Simulation summary

Formula & Case & Method & Remark & Result \\
\hline
SOCl$_{2}$ on partially silylated alpha-cristobalite SiO$_{2}$(101) with 2.4 OSiMe3 and 2.4 OH per nm² & coverage 0.61 per nm², intact & r2SCAN+rVV10 & distant slab atoms move, so it may depend on the cell's size; one of several forms of this termination; at best metastable, as a reacted form is lower in r2SCAN+rVV10 & deformation energy of the substrate 0.18 eV; E(adsorbate in adsorbed geometry) − E(relaxed free adsorbate) 0.01 eV; ΔE$_{int}$ of the deformed adsorbate and slab -0.70 eV; E$_{ads}$,nl (nonlocal dispersion part of the adsorption energy) -0.38 eV; ΔE$_{ZPE}$ on adsorption 0.02 eV; highest harmonic vibrational frequency of the adsorbate 1232 cm^-1 \\
AlMe3 adsorbed on chlorinated monoclinic HfO2(-111), with 2.3 terminal Cl and 6.9 bridging Cl per nm² & coverage 0.76 per nm², intact & r2SCAN+rVV10 & - & deformation energy of the substrate 0.04 eV; E(adsorbate in adsorbed geometry) − E(relaxed free adsorbate) 0.10 eV; ΔE$_{int}$ of the deformed adsorbate and slab -0.74 eV; E$_{ads}$,nl (nonlocal dispersion part of the adsorption energy) -0.29 eV \\
HfI$_{4}$ on the hydroxylated (0001) face of alpha-phase Al$_{2}$O$_{3}$ bearing 15.3 bridging OH nm⁻² & coverage 0.73 per nm², intact & r2SCAN+rVV10 & - & deformation energy of the substrate 2.00 eV; E(adsorbate in adsorbed geometry) − E(relaxed free adsorbate) 3.81 eV; ΔE$_{int}$ of the deformed adsorbate and slab -8.60 eV; E$_{ads}$,nl (nonlocal dispersion part of the adsorption energy) -0.81 eV; ΔE$_{ZPE}$ on adsorption 0.02 eV; highest harmonic vibrational frequency of the adsorbate 166 cm^-1 \\
RuCp2 adsorbed on bare Si(100), with buckled dimers (p(2×2)) & coverage 0.85 per nm², intact & r2SCAN+rVV10 & partly dissociated, with a bond stretched by over 18% & deformation energy of the substrate 0.45 eV; E(adsorbate in adsorbed geometry) − E(relaxed free adsorbate) 4.31 eV; ΔE$_{int}$ of the deformed adsorbate and slab -6.96 eV; E$_{ads}$,nl (nonlocal dispersion part of the adsorption energy) -0.58 eV \\
InCl$_{3}$ on p(2×2)-O/Ru(0001), 0.25 ML O in hcp hollows & coverage 0.99 per nm², intact & r2SCAN+rVV10 & partly dissociated, with a bond stretched by over 18%; at best metastable, as a reacted form is lower in r2SCAN+rVV10 & deformation energy of the substrate 0.15 eV; E(adsorbate in adsorbed geometry) − E(relaxed free adsorbate) 2.52 eV; ΔE$_{int}$ of the deformed adsorbate and slab -5.83 eV; E$_{ads}$,nl (nonlocal dispersion part of the adsorption energy) -0.68 eV; ΔE$_{ZPE}$ on adsorption 0.01 eV; highest harmonic vibrational frequency of the adsorbate 379 cm^-1 \\